Computed values

compound & system & theory & remark & result \\
\hline
reaction in water in which the HO2⁻ anion oxidizes the Si–H bond of SiHF2-H & 3 further explicit waters, etchant at 1 mol/L, multistep oxidation & ωB97M-V/SMD//B3LYP-D4 & this method missed its lab check; probably too high, as this functional overestimates saddles with a long O-O bond & Gibbs energy of the fifth transition state relative to the separated reactants (H-O forms, Si-H breaks, O-O breaks and H transfer, 25 °C) 27.0 kJ/mol \\
Si-N bond breaking by H2O (H3PO4-assisted, aqueous, Si3N4 cluster model Si(NH2)3-NHSiH3) & 3 further explicit waters, etchant at 1 mol/L, associative path & ωB97M-V/C-PCM//B3LYP-D4 & this method missed its lab check & Gibbs energy of the fifth transition state relative to the separated reactants (H transfer, 25 °C) -7.4 kJ/mol; Gibbs energy of the fifth intermediate relative to the separated reactants (adduct, 25 °C) -28.9 kJ/mol; Gibbs energy of the sixth transition state relative to the separated reactants (Si-N breaks, 25 °C) -7.4 kJ/mol; Gibbs energy of the product complex relative to the separated reactants (25 °C) -101.6 kJ/mol \\
Ge–O bond cleavage in GeF3-OSiH3 (a cluster model of SiGe oxide) by H3PO4 in aqueous solution & 3 further explicit waters, etchant at 1 mol/L, associative path & ωB97M-V/SMD//B3LYP-D4 & this method missed its lab check & Gibbs energy of the fifth transition state relative to the separated reactants (Ge-O breaks, 25 °C) 1.5 kJ/mol; Gibbs energy of the product complex relative to the separated reactants (25 °C) -17.2 kJ/mol \\
the aqueous cleavage of the Si-O bond of SiF3-OAs(OH)2 (a cluster model of arsenic-doped oxide) by HF2⁻ & 3 further explicit waters, etchant at 1 mol/L, associative path & ωB97M-V/C-PCM//B3LYP-D4 & this method missed its lab check; in ωB97M-V/SMD it lies below a neighboring minimum, so is no barrier from that side & Gibbs energy of the fifth transition state relative to the separated reactants (3 H transfers, 25 °C) -22.4 kJ/mol \\
breaking of the Si-N bond by OH⁻(aq) in SiN_x modeled as the cluster Si(NH2)(OH)2-NH2 & 3 further explicit waters, etchant at 1 mol/L, associative path & ωB97M-V/C-PCM//B3LYP-D4 & this method missed its lab check; in ωB97M-V/SMD it lies below a neighboring minimum, so is no barrier from that side & Gibbs energy of the fifth transition state relative to the separated reactants (H transfer, 25 °C) 29.3 kJ/mol; Gibbs energy of the sixth transition state relative to the separated reactants (Si-N breaks, 25 °C) 25.9 kJ/mol \\
Si–N bond cleavage by H2O, aided by H2PO4⁻(aq), in the SiF3-N(SiH3)2 cluster model of silicon nitride & 3 further explicit waters, etchant at 1 mol/L, associative path & PBE0-D3(BJ)/SMD//B3LYP-D4 & this method missed its lab check; in ωB97M-V/SMD it lies below a neighboring minimum, so is no barrier from that side & Gibbs energy of the fifth transition state relative to the separated reactants (Si-N breaks and H transfer, 25 °C) 8.4 kJ/mol \\
rupture of the Si–O linkage of SiF3-OSiH3 (a molecular model of SiO2) in water on attack by HO2⁻ (whose O–O linkage stays intact) & 3 further explicit waters, etchant at 1 mol/L, associative path & PBE0-D3(BJ)/SMD//B3LYP-D4 & this method missed its lab check; in ωB97M-V/SMD it lies below a neighboring minimum, so is no barrier from that side & Gibbs energy of the fifth transition state relative to the separated reactants (Si-O breaks, 25 °C) -17.6 kJ/mol \\
the aqueous cleavage of the Si-N bond of SiF3-NHSiH3 (a cluster model of silicon nitride) by NH2OH (by its O) & 3 further explicit waters, etchant at 1 mol/L, associative path & ωB97M-V/C-PCM//B3LYP-D4 & this method missed its lab check; in ωB97M-V/SMD it lies below a neighboring minimum, so is no barrier from that side & Gibbs energy of the fifth transition state relative to the separated reactants (H transfer, 25 °C) -10.8 kJ/mol \\
aqueous cleavage of the Si-N bond of Si(NH2)3-N(SiH3)2 (a cluster model of silicon nitride) by water (helped by NH4⁺) & 3 further explicit waters, etchant at 1 mol/L, associative path & LC-ωPBE-D3(BJ)/SMD//B3LYP-D4 & this method missed its lab check; in ωB97M-V/SMD it lies below a neighboring minimum, so is no barrier from that side & Gibbs energy of the fifth transition state relative to the separated reactants (H transfer, 25 °C) 11.9 kJ/mol \\
Si-N cleavage reaction in the SiN_x wet etch by aqueous HF (model cluster Si(NH2)2F-NHSiH3) & 4 further explicit waters, etchant at 1 mol/L, associative path & r2SCAN-D4/SMD//B3LYP-D4 & this method missed its lab check; a structure keeps a stray imaginary mode; the vibrations don't confirm a saddle & Gibbs energy of the fifth transition state relative to the separated reactants (H transfer, 25 °C) -41.9 kJ/mol \\
the aqueous cleavage of the Ge-O bond of GeCl3-OGeH3 (a cluster model of GeO2) by H2O2 (keeping its O-O bond) & 3 further explicit waters, etchant at 1 mol/L, associative path & PBE0-D3(BJ)/SMD//B3LYP-D4 & this method missed its lab check; in ωB97M-V/SMD it lies below a neighboring minimum, so is no barrier from that side & Gibbs energy of the fifth transition state relative to the separated reactants (H transfer, 25 °C) 58.0 kJ/mol; Gibbs energy of the sixth transition state relative to the separated reactants (H transfer, 25 °C) 54.5 kJ/mol \\
Si-N bond breaking by H2O (H3PO4-assisted, aqueous, Si3N4 cluster model Si(NHSiH3)2(OH)-NHSiH3) & 3 further explicit waters, etchant at 1 mol/L, associative path & r2SCAN-D4/SMD//B3LYP-D4 & this method missed its lab check; the vibrations don't confirm a saddle & Gibbs energy of the fifth transition state relative to the separated reactants (Si-O breaks, 25 °C) 44.7 kJ/mol \\
bond-cleaving attack of water, assisted by ethylenediamine (en), on the Si–N bond of the Si3N4 cluster model Si(NH2)3-NHSiH3 in the aqueous phase & 3 further explicit waters, etchant at 1 mol/L, associative path & PBE0-D3(BJ)/SMD//B3LYP-D4 & this method missed its lab check; in ωB97M-V/SMD it lies below a neighboring minimum, so is no barrier from that side & Gibbs energy of the fifth transition state relative to the separated reactants (H transfer, 25 °C) 34.9 kJ/mol \\
the aqueous cleavage of the Si-N bond of Si(NH2)2F-NHSiH3 (a cluster model of silicon nitride) by water & 3 further explicit waters, in pure water, associative path & r2SCAN-D4/SMD//B3LYP-D4 & this method missed its lab check; the vibrations don't confirm a saddle & Gibbs energy of the fifth transition state relative to the separated reactants (Si-N breaks, 25 °C) 10.7 kJ/mol \\
the aqueous cleavage of the Si-N bond of Si(NH2)3-N(CH3)SiH3 (a cluster model of SiCN) by acid hydrolysis with H3O⁺ & 3 further explicit waters, etchant at 1 mol/L, associative path & PBE0-D3(BJ)/SMD//B3LYP-D4 & this method missed its lab check; in ωB97M-V/SMD it lies below a neighboring minimum, so is no barrier from that side & Gibbs energy of the fifth transition state relative to the separated reactants (H transfer, 25 °C) -63.9 kJ/mol \\
Ge–O bond cleavage in GeF3-OSiH3 (a cluster model of SiGe oxide) by HF in aqueous solution & 3 further explicit waters, etchant at 1 mol/L, associative path & LC-ωPBE-D3(BJ)/SMD//B3LYP-D4 & this method missed its lab check & Gibbs energy of the fifth transition state relative to the separated reactants (Ge-O breaks, 25 °C) -3.5 kJ/mol; Gibbs energy of the product complex relative to the separated reactants (25 °C) -43.7 kJ/mol \\
the aqueous cleavage of the Si-N bond of Si(NHSiH3)F2-NHSiH3 (a cluster model of silicon nitride) by HF with H3O⁺ & 3 further explicit waters, etchant at 1 mol/L, its parts already together, associative path & r2SCAN-D4/SMD//B3LYP-D4 & this method missed its lab check & Gibbs energy of the fifth transition state relative to the separated reactants (H transfer, 25 °C) -65.6 kJ/mol; Gibbs energy of the fifth intermediate relative to the separated reactants (adduct, 25 °C) -68.4 kJ/mol; Gibbs energy of the sixth transition state relative to the separated reactants (Si-N breaks, 25 °C) -20.8 kJ/mol; Gibbs energy of the product complex relative to the separated reactants (25 °C) -75.3 kJ/mol \\
the aqueous cleavage of the Si-O bond of Si(OSiH3)3-OH (a cluster model of SiO2) by HF with HCl & 3 further explicit waters, etchant at 1 mol/L, its parts already together, associative path & ωB97M-V/C-PCM//B3LYP-D4 & this method missed its lab check & Gibbs energy of the fifth transition state relative to the separated reactants (Si-O breaks, 25 °C) 37.4 kJ/mol; Gibbs energy of the product complex relative to the separated reactants (25 °C) 1.3 kJ/mol \\
reaction of the HF2⁻ anion with Ge(SiH3)F2–SiH3 (model compound for SiGe) that cleaves the Ge–Si linkage in water & 3 further explicit waters, etchant at 1 mol/L, associative path & ωB97M-V/C-PCM//B3LYP-D4 & this method missed its lab check; in ωB97M-V/SMD it lies below a neighboring minimum, so is no barrier from that side & Gibbs energy of the fifth transition state relative to the separated reactants (2 H transfers, 25 °C) 130.7 kJ/mol \\
Si-N bond breaking by H2O (H3PO4-assisted, aqueous, Si3N4 cluster model Si(NHSiH3)F2-NHSiH3) & 3 further explicit waters, etchant at 1 mol/L, associative path & LC-ωPBE-D3(BJ)/SMD//B3LYP-D4 & this method missed its lab check; in ωB97M-V/SMD it lies below a neighboring minimum, so is no barrier from that side & Gibbs energy of the fifth transition state relative to the separated reactants (H transfer, 25 °C) -39.5 kJ/mol \\